First-principles data

1. MoTeSe, 2D slab: GGA-PBE (remark: doubtful: it includes the strain energy of another functional's geometry) mixing energy relative to isostructural MoTe$_2$ and MoSe$_2$ sheets -46.74 meV/atom